Cs2PbSnI5Br [Pmmm]
functional: revPBE+D3(BJ)
remark: doubtful: the cell and its end members may not have kept one structure
energy of mixing from Cs2PbSnBr6 and Cs2PbSnI6 in the P4/mmm structure: 14.86 meV/atom